Ga2AlP2As (space group Cm) (+0.8% uniaxial strain along [100]) was studied in GGA-PBEsol (remark: doubtful), where its average high-frequency dielectric constant equals 10.57 and its static refractive index n(0) averaged over directions equals 3.251.